First-principles data

r2SCAN+U predicts that Fe2O6Pt [Pnnm] has a formation energy from the elements of -1.1 eV atom⁻¹.